First-principles data

Cd4Zn6Te3SSe6 (#6); GGA-PBEsol; crystallographic density D_x: 5.543 g/cm³; mean nearest-neighbor separation: 2.506 Å; a-axis lattice constant: 7.208 Å; lattice constant b: 4.163 Å; c: 17.44 Å; conventional-cell β: 97.83 degrees
In4GaNAs4 (I-4), (100) surface, 9.1 Å film; DFT-LDA; E_vac − E_CBM: 4.2 eV